{"compound": "the reaction Ru(acac)2* + O* → Ru(CH3C(O)CHC(CH2)O)(acac)* + OH* on Ru(0001)", "system": "acac: acetylacetonate", "method": "rev-vdW-DF2", "length of the breaking C-H bond in the transition state [angstrom]": 1.47, "H–O distance in the transition state, forming bond [angstrom]": 1.36, "transition-state imaginary-mode wavenumber with immobile slab atoms, sign dropped [cm^-1]": 1469, "net atomic Bader charges summed over the adsorbate in the transition state [e]": -1.61, "zero-point vibrational energy correction to the forward reaction barrier [eV]": -0.18}
{"compound": "CH3NH(a) → CH2NH(a) + H(a) on the Mo(111) facet", "method": "rev-vdW-DF2", "length of the breaking C-H bond in the transition state [angstrom]": 1.56, "transition-state imaginary-mode wavenumber with immobile slab atoms, sign dropped [cm^-1]": 932, "net atomic Bader charges summed over the adsorbate in the transition state [e]": -0.67, "zero-point vibrational energy correction to the forward reaction barrier [eV]": -0.14}
{"compound": "the reaction CH2CHCO* → CH2CCO* + H* on Rh(111)", "method": "rev-vdW-DF2", "length of the breaking C-H bond in the transition state [angstrom]": 1.56, "transition-state imaginary-mode wavenumber with immobile slab atoms, sign dropped [cm^-1]": 806, "net atomic Bader charges summed over the adsorbate in the transition state [e]": -0.25, "zero-point vibrational energy correction to the forward reaction barrier [eV]": -0.15}